Calculated properties

interstitial H near the Al2O3/In-terminated InAs(001) interface, 0.9 Å into the amorphous Al2O3 from interface 2, the lower cation-terminated (001) face of InAs against Al2O3, bonded to 1 O at charge +1, bonded to 1 Al at charge -1, Fermi level at the VBM of InAs, against H2 molecules
functional: DFT-HSE06
remark: one site in one model; not converged with the cell's size; its depth differs with its charge; not checked against measurements
formation energy (charge -1): 1.74 eV

Mg interstitial in a-SiOCN with 11% H, charge state q = 0, lowest-energy site per supercell, averaged over supercells
functional: DFT-r2SCAN
remark: the glass is a bond-switching model
Bader charge of Mg: 1.71 e
net spin moment: 0.0 μB

4H-SiC [P63mc], Ti on Si's site next to interstitial C, 4H polytype, charge -1, Cs symmetry, local vibrational mode: the 2nd highest of 3, an asymmetric Si-C-Ti stretch
functional: DFT-r2SCAN
remark: may lie within the host's longitudinal optical band
harmonic wavenumber: 1002 cm-1
harmonic wavenumber (¹³C in place of ¹²C at the defect's C): 986 cm-1
harmonic wavenumber (¹³C in place of ¹²C at a C 1.38 Å from the defect's C): 990 cm-1

Mo (molybdenum) [Im-3m, #229], Ta_Mo + C_i defect complex, 1.99 Å pair in a 108-site cell, 4 host atoms common to both first shells, C–Mo coordination number 5
functional: DFT-r2SCAN
shortest C-Mo distance: 1.92 Å

gas-phase dissociation CoCp(CO)(N2)⁻ (in loosely held pieces) → Co(CO)(N2)⁻ + Cp
functional: ωB97M-V//ωB97X-D3(BJ)
remark: not checked against measurements; the double hybrid and the other functionals disagree; spin-contaminated
dissociation energy at 0 K: 3.29 eV

gaseous ZrBrF3
functional: ωB97X-D3(BJ)
dipole moment: 0.09 D

reaction Cu(acac)2* → Cu(CH3C(O)CHC(CH2)O)(acac)* + H* on Al/Cu-terminated η2-CuAl(001) (axes b < c < a), acac: acetylacetonate
functional: RPBE//rev-vdW-DF2
remark: this method puts whole depositions too far uphill
reaction energy (each species adsorbed separately): -0.37 eV

reaction Ir(C2H4)2(acac)* → Ir(C2H4)(acac)* + C2H4* on Ir(111) precovered with 5.0 C2H5 per nm², 1.61 nm² cell, acac: acetylacetonate
functional: harmonic transition-state theory on RPBE//rev-vdW-DF2
remark: any barrier to entering the layer is left out; DFT didn't follow the whole path; may be too fast, as any rise to the separated fragments isn't counted
log10 of the reaction probability per collision from the gas (300 °C, if the layer doesn't block it): -41.8

amorphous In-Ga-Zn oxide (In:Ga:Zn = 2:1:1), O atom (of a hydroxyl; neighbours Zn at 2.00 Å (which has 5 O), In at 2.18 Å (6 O), In at 2.25 Å (6 O); H at 1.007 Å; 1.01 Å from the defect) at interstitial H (charge +1; as a hydroxyl; nearest metals Ga at 2.4 Å, In at 2.5 Å, Zn at 2.6 Å, In at 2.6 Å and Zn at 3.0 Å)
functional: LAK with a full core hole on r2SCAN geometries
remark: such values missed their lab check; a learned potential made the glass
shift of the onset of the O K-edge absorption (relative to the same atom without the defect): 1.79 eV
shift of the centroid of the O K-edge absorption (relative to the same atom without the defect): 1.21 eV

amorphous In-Zn oxide (In:Zn = 5:1), O atom (neighbours Zn at 1.93 Å (which has 5 O), In at 2.10 Å (5 O), In at 2.14 Å (6 O)), defect-free, quenched sample 3, 1 eV broadening, energy scale calibrated to ZnO's measured peak
functional: LAK with a full core hole on r2SCAN geometries
remark: not checked against measurements; a learned potential made the glass
peak cross-section of the O K-edge absorption (1st of 2 peaks): 0.99 Mb
peak cross-section of the O K-edge absorption (2nd of 2 peaks): 0.53 Mb

bare monoclinic HfO2(-111), band of the antisymmetric Hf-O stretch of O bonded to three Hf and Mo (one mode per cell) at the reacting site after the step MoCl5 → MoCl4* + Cl*, 1.3 nm² cell
functional: rev-vdW-DF2
remark: such values missed their lab check in r2SCAN+rVV10; the product may have lower forms; less sure, as it couples to atoms that were held
harmonic wavenumber: 567 cm-1

2H-aluminium nitride, C-Ti pair (CN–TiAl), charge -1, Cs symmetry, atom: the defect's C, with 3 Al and 1 Ti as neighbours
functional: HSE06 at r2SCAN's lattice
single-atom (Einstein) wavenumber (stiffest axis, with all other atoms held): 771 cm-1

Cu substituting for one Si atom at a depth of 5.0 Å in Si/Ti-terminated TiSi(210), cell axes ordered b < c < a
functional: BEEF-vdW on rescaled rev-vdW-DF2 geometries
remark: the same calculation in rev-vdW-DF2 missed its lab check on pure metals
substitution energy (Cu taken from solid Cu, Si returned to solid Si): 1.40 eV

gaseous HMe-amd, name: N,N'-dimethylacetamidine
functional: binary-encounter-Bethe (BEB) theory on G0W0 levels//ωB97X-D3(BJ)
remark: not checked against measurements
total electron-impact ionization cross section at 70 eV: 16.2 Å²
total electron-impact ionization cross section at 100 eV: 15.8 Å²
total electron-impact ionization cross section at 200 eV: 12.6 Å²
total electron-impact ionization cross section at 500 eV: 7.39 Å²
total electron-impact ionization cross section at 1000 eV: 4.48 Å²

LaF3(0001), ligand transfer F* + SiI4 → I* + SiFI3, which hands I to a top La atom (originally bonded to 9 F), surface area of 1.33 nm² per cell
functional: r2SCAN+rVV10
remark: other bonds change too
length of the new I-La bond in the product: 3.45 Å

oxidation by aqueous peracetic acid plus HF of the Si-Si back bond of SiH2-Si on an edge of an H-capped Si10 cluster ((100) model), 3 further explicit H2O molecules, [etchant] 1 M, preassociated, alternative path, one-step oxidation pathway
functional: r2SCAN-D4/SMD//B3LYP-D4
remark: this method missed its lab check
Gibbs energy barrier at 25 °C (largest rise from the reactants or any minimum reached first): 84.8 kJ/mol

α-phase Al2O3(0001), bare before modification, O replaced by 2 Cl, 5.1 per nm², recoil ejection of AlCl2 from the surface, whole AlCl2 group kicked along the outward surface normal, 2 Al–Cl bonds to the surface, group's Al atom 1.59 Å below the topmost atom, 1.37 nm² cell, 0 K
functional: DFT-r2SCAN
remark: not checked against measurements
frozen-atom removal energy (to take neutral AlCl2 far away with every atom frozen): 5.38 eV

the reaction Mo((CH3)3CN)2(N(CH3)2)2* → Mo((CH3)3CN)2(N(CH3)2)* + N(CH3)2* on Si-terminated tetragonal MoSi2(112) precovered with 19.4 Mo per nm², 1.65 nm² cell
functional: optB88-vdW//rev-vdW-DF2
remark: the same calculation in rev-vdW-DF2 missed its lab check on clean surfaces' barriers; an adsorbed state may be short-lived; no saddle, as the path falls straight to the products; the top lies below the separated reactants or products
energy of the proposed path's top above the adsorbed reactant: -0.03 eV

Si_Ga at the 180° domain wall parallel to (11-20) in hexagonal wurtzite GaN, inversion boundary with armchair structure, defects carrying charge +1, one in each 114 Å² of the wall plane
functional: HSE06 on r2SCAN+rVV10 geometries
remark: not checked against measurements; uncorrected for its images' field, which can attract the wall
binding energy to the wall (positive if they attract): 0.136 eV
size of its energy difference between the two domains: 0.000 eV

amorphous Ga-Zn oxide (Ga:Zn = 1:5), hydroxyl's H at interstitial H (charge +1)
functional: HSE06 on r2SCAN geometries
remark: such values missed their lab check, which had only other elements; a learned potential made the glass; some sites include a lasting rearrangement of the glass
size of the quadrupole coupling C_Q of ²H (mean over 28 sites): 0.242 MHz
size of the quadrupole coupling C_Q of ²H (lowest of 28 sites): 0.165 MHz
size of the quadrupole coupling C_Q of ²H (highest of 28 sites): 0.299 MHz
scatter (1σ) of the size of the quadrupole coupling C_Q of ²H (over 28 sites): 0.046 MHz
size of the quadrupole coupling C_Q of ²H (mean over the 5 sites where its O is bonded to 1 Ga and 2 Zn): 0.239 MHz
size of the quadrupole coupling C_Q of ²H (mean over the 19 sites where its O is bonded to 3 Zn): 0.246 MHz

2H-MoSe2 [P63/mmc], Ba on Mo's site
functional: r2SCAN+rVV10
distance from the Ba atom to its nearest neighbour, Se (charge +1): 2.81 Å
displacement of the Ba atom from the lattice site (charge +1): 0.68 Å

1 ML H(fcc)/Ru(0001), N atom (in C12H31MoN4, which has no bond to the surface; bonded to 2 C and Mo) of reacted Mo(NtBu)2(NMe2)2 (turned into C12H31MoN4 (with H from the slab, with no bond to the surface)), surface coverage 0.63 nm⁻²
functional: r2SCAN ΔSCF on r2SCAN+rVV10 geometries
remark: not checked against measurements; other products may be lower; a charge-transfer final state, so the main line may lie higher
core-level N 1s binding-energy shift (relative to N bonded to 2 C and Mo in gaseous Mo(NtBu)2(NMe2)2, after adding the adsorbate-free surface's work function): 0.73 eV
final-state (screening) part of the N 1s shift (relative to N bonded to 2 C and Mo in gaseous Mo(NtBu)2(NMe2)2, after adding the adsorbate-free surface's work function): -1.84 eV

F/Si(100)-(2×1) (1 ML, one F per dimer atom), F atom (in C5H2F6O2; bonded to C; F-C 1.34 Å; one of 3 alike) of reacted hexafluoroacetylacetone (enol) (inserted into a surface Si-Si bond), surface coverage 0.85 nm⁻²
functional: HSE06 ΔSCF on r2SCAN+rVV10 geometries
remark: not checked against measurements; other products may be lower
core-level F 1s binding-energy shift (relative to F bonded to C in gaseous Hhfac, F-C 1.35 Å): -1.35 eV

amorphous In-Ga oxide (In:Ga = 2:1), Ga atom (bonded to 5 O; 2.49 Å from the defect) at interstitial H (charge +1; as a hydroxyl; nearest metals Ga at 2.5 Å, In at 2.7 Å, In at 2.8 Å, Ga at 3.1 Å and In at 3.1 Å)
functional: DFT-r2SCAN
remark: such values missed their lab check; a learned potential made the glass; includes a lasting rearrangement of the glass; the sign means little, as η is near 1
quadrupole coupling C_Q of ⁷¹Ga: 14.1 MHz
field-gradient asymmetry η: 0.99

monoclinic zirconium oxide [P2_1/c, #14], Ta-Y pair (TaZr–YZr), charge -1, spin 1/2, about C1 symmetry, nucleus: O with 1 Ta at 2.03 Å and 2 Zr at 2.09 to 2.15 Å, 2.03 Å from the atom with the most spin
functional: DFT-HSE06
net p spin on the atom (in its PAW sphere): -0.001 electrons

otherwise clean GaSb(110) surface, reaction C2H5* → H* + C2H4(g) (β-hydride elimination; the group's β H atom goes to a surface Sb atom that is three or more bonds from its site) at two bonded surface atoms (Ga-C2H5 and bare Sb), A = 1.58 nm² per surface cell
functional: transition-state theory on HSE06-D3(BJ)//r2SCAN+rVV10
remark: not checked against measurements; its electronic state is in doubt; the products lie above the transition state
log10 of the rate constant of crossing the barrier in s⁻¹ (400 °C): 0.6
log10 of the rate constant of crossing the barrier in s⁻¹ (550 °C): 2.8
log10 of the rate constant of crossing the barrier in s⁻¹ (700 °C): 4.3

gaseous Ti2(thd)2(OiPr)6 in the saturated vapor over solid Ti2(thd)2(OiPr)6, molecular crystal (P-1, 1 f.u. per primitive cell), hypothetical Hf-analogue packing, disordered crystal modelled with a single ordered arrangement
functional: r2SCAN-D4//rev-vdW-DF2
remark: the same calculation in rev-vdW-DF2 missed its lab check on differences between like compounds; melting and decomposition are ignored; this method overstates metal-organics' vapor pressures, on average over tenfold; a very soft mode may overstate the entropy and pressure
mole fraction (at the temperature where the vapor pressure is 1 Torr): 0.00019

a bilayer of GaSe-type Ga2SeTe (Se-Ga-Ga-Te from the bottom) in AbbA AccA stacking, sites lettered from the bottom, anions in capitals
functional: optB86b-vdW
remark: not checked against measurements; sensitive to the choice of valence shells
energy relative to AbbA BaaB stacking: 77.82 meV per unit cell
interlayer spacing between the facing atomic planes: 4.012 Å

O vacancy with added H near the amorphous La2O3/amorphous SiO2 interface, within non-crystalline SiO2, 1.6 Å from interface no. 1
functional: DFT-r2SCAN
remark: one site in one model; the passivant doesn't stay bonded at the defect; the defect moves or rebonds away from this site; an unsure charge correction; its depth differs with its charge; the same calculation in HSE06 missed its lab check
transition level above valence band of amorphous La2O3 (+3/+1): 2.04 eV

sublimation Al2(C7H16NO)2(tBu)4(s) → Al2(C7H16NO)2(tBu)4(g) (C7H16NO has SMILES CC(C)(C)NCCC[O-]), molecular lattice, sp. gr. C2/c, primitive-cell Z = 4, hypothetical packing borrowed from the Ga congener, ordered version of a disordered structure
functional: r2SCAN+rVV10//rev-vdW-DF2
remark: the same calculation in rev-vdW-DF2 missed its lab check on differences between like compounds
static sublimation energy (no vibrations): 194.5 kJ/mol
sublimation enthalpy at 298 K (estimated as the static energy minus 2RT): 189.5 kJ/mol

B1 magnesia, N-Ti pair (NO–TiMg), charge 0, spin 1/2, about C4v symmetry, nucleus: N with 1 Ti at 1.89 Å and 5 Mg at 2.12 to 2.16 Å, part of the defect, 1.89 Å from the atom with the most spin
functional: r2SCAN on HSE06 geometries
remark: in a test radical the isotropic part was over 25% off the all-electron value
isotropic ¹⁴N hyperfine coupling a: -4.66 MHz
axial ¹⁴N hyperfine coupling b (A∥ = a + 2b): 0.59 MHz

amorphous indium-zinc oxide (1:1 In:Zn), O atom (bonded to 2 In and 2 Zn at 1.95 to 2.34 Å), defect-free, melt-quenched sample 5
functional: DFT-r2SCAN
remark: such values missed their lab check; a learned potential made the glass
quadrupole coupling C_Q of ¹⁷O: -3.47 MHz
field-gradient asymmetry η: 0.86